Within r²SCAN+rVV10, the reaction O-SiH2(NHtBu)* + NH3 → O-SiH(NH2)(NHtBu)* + H2 (co-reactant's ligand exchange; following O-H* + SiH2(NHtBu)2 → O-SiH2(NHtBu)* + tBuNH2; the grafted Si is bonded to one O of the surface) on α-cristobalite SiO2(101) with 4.9 single silanols per nm² (1.63 nm² cell) (remark: this method missed its lab check on barriers; a higher saddle may lie on the way) is found to have a ΔE‡ relative to the adsorbed reactants of 1.47 eV and a ΔE‡ relative to separated reactants of 0.78 eV.
Within HSE06-D3(BJ)//r²SCAN+rVV10 with a ωB97M-V cluster correction, the reaction N-Zr(NH2)2(NMe2)* + NH3 → N-Zr(NH2)3* + HNMe2 (co-reactant's ligand exchange; following N-H* + Zr(NMe2)4 → N-Zr(NMe2)3* + HNMe2 and then N-Zr(NMe2)3* + NH3 → N-Zr(NH2)(NMe2)2* + HNMe2 and then N-Zr(NH2)(NMe2)2* + NH3 → N-Zr(NH2)2(NMe2)* + HNMe2; the grafted Zr is bonded to one N, one NH and one NH2 of the surface) on β-Si3N4(0001) with 6.0 NH2 and 6.0 NH per nm² (1.50 nm² cell) (remark: r2SCAN+rVV10 missed its lab check on barriers) is found to have a ΔE‡ relative to the adsorbed reactants of 0.93 eV, a ΔE‡ relative to separated reactants of 0.26 eV, a back-reaction barrier from the surface-bound products of 0.57 eV and an overall ΔE‡ including the desorption step (greatest rise from any state to any that follows it) of 0.93 eV.